Simulation summary

compound, symmetry, theory, electronic density of states near the Fermi level (within about 0.2 eV) [states/eV per atom]
Ta3Nb4 intermetallic, "I4/mmm, #139", HSE06, 1.139